DFT results

HSE06 on r2SCAN+rVV10 geometries gives Hf₀.₂₅Zr₀.₇₅O₂ (polar orthorhombic Pca2₁) doped with Sc on 12.5% of the cation sublattice and charge-balanced by vacancies on 3.12% of O sites (zero external stress, single Zr₂₁Hf₇Sc₄O₆₂ SQS cell, concerted ferroelectric switching by O migration across the cation layers via Pbcm) a calculated energy gap (at the transition state) of 4.57 eV.
DFT-LDA predicts that Zn-Zr co-doped h-BN-like GaN (16.7% Zn, 16.7% Zr of cation sites), constrained to be planar (epitaxially strained to the (0001) plane of the wurtzite phase at -2% biaxial strain, single Ga₃₂Zn₈Zr₈N₄₈ SQS) (remark: the same calculation in HSE06 missed its lab check) has a calculated energy gap (counting any defect levels) of 1.56 eV.